First-principles data

crystal  symmetry  system  theory  remark  result
hexagonal WCo7  P-6m2, no. 187  interstitial iron atom (Fe_i)  r²SCAN  with one Co atom pushed out of its site, with the framework broken  Fe binding energy (one added atom) -2.65 eV
monoclinic Ti2TaC2  C2/c, no. 15  interstitial iron atom (Fe_i)  LDA  -  Fe binding energy (one added atom) -2.22 eV; partial atomic volume of a single added Fe atom 9.9 Å³; net spin moment change of the simulation cell after inserting one iron atom 0.00 μ_B
hexagonal ZnMoN2  P63mc, no. 186  interstitial iron atom (Fe_i)  r²SCAN  -  Fe binding energy (one added atom) -4.26 eV; partial atomic volume of a single added Fe atom 12.9 Å³; net spin moment change of the simulation cell after inserting one iron atom 2.02 μ_B
tetragonal ZnBeGe2N4  I-4, no. 82  interstitial iron atom (Fe_i)  r²SCAN  with the framework broken  Fe binding energy (one added atom) -5.36 eV
cubic Fe7Co  Im-3m, no. 229  iron interstitial (Fe_i)  r²SCAN  with the framework broken  Fe binding energy (one added atom) -5.01 eV
Ta3Ga2N  P4132  interstitial Fe  r²SCAN  -  Fe binding energy (one added atom) -3.83 eV; partial atomic volume of a single added Fe atom 15.1 Å³; net spin moment change of the simulation cell after inserting one iron atom 1.42 μ_B
monoclinic gallium(III) sulfide  -  interstitial iron atom (Fe_i)  r²SCAN  may include the filling of a band  Fe binding energy (one added atom) -1.92 eV
ZnRuO4  P2/c  interstitial Fe  r²SCAN  may include the filling of a band  Fe binding energy (one added atom) 3.46 eV
monoclinic Sr2Pd6Ge  C2/m, no. 12  interstitial iron atom (Fe_i)  r²SCAN  with the framework broken  Fe binding energy (one added atom) -2.15 eV
tetragonal Pb3SnTe4  P4/mmm, no. 123  interstitial iron atom (Fe_i)  r2SCAN+rVV10  -  Fe binding energy (one added atom) -1.92 eV; partial atomic volume of a single added Fe atom 18.7 Å³; net spin moment change of the simulation cell after inserting one iron atom 2 μ_B
SrGa4O7  C2/c  interstitial Fe  r²SCAN  may include the filling of a band  Fe binding energy (one added atom) -3.31 eV
MnP-type PdGe  Pnma  interstitial Fe  r²SCAN  -  Fe binding energy (one added atom) -1.24 eV; partial atomic volume of a single added Fe atom 14.6 Å³; net spin moment change of the simulation cell after inserting one iron atom 2.08 μ_B
rhombohedral NiSi64  R-3m, no. 166  interstitial iron atom (Fe_i)  r²SCAN  -  Fe binding energy (one added atom) -1.31 eV; partial atomic volume of a single added Fe atom -0.8 Å³; net spin moment change of the simulation cell after inserting one iron atom 2 μ_B
monoclinic Pt5Te4  P21/c, no. 14  interstitial iron atom (Fe_i)  r²SCAN  -  Fe binding energy (one added atom) -1.41 eV; partial atomic volume of a single added Fe atom 14.6 Å³; net spin moment change of the simulation cell after inserting one iron atom 3.42 μ_B
orthorhombic ruthenium sesquisilicide (Ru2Si3)  Pbcn, no. 60  interstitial iron atom (Fe_i)  r²SCAN  -  Fe binding energy (one added atom) -1.73 eV; partial atomic volume of a single added Fe atom 9.2 Å³; net spin moment change of the simulation cell after inserting one iron atom 2 μ_B
rhombohedral MgB9N  R-3m, no. 166  interstitial iron atom (Fe_i)  r²SCAN  -  Fe binding energy (one added atom) -4.16 eV; partial atomic volume of a single added Fe atom 8.6 Å³; net spin moment change of the simulation cell after inserting one iron atom 2 μ_B